Rh2MoO6 in P42/mnm
functional: HSE06 hybrid DFT
density of electronic states g(E) within roughly 0.4 eV on either side of the Fermi level: 0.046 states/eV per atom

Au2CuIn2Sn in No. 115, Pb_In defect (4-fold site), 1 out of 8
functional: optB86b-vdW
density of electronic states g(E) within roughly 0.4 eV on either side of the Fermi level: 0.380 states/eV per atom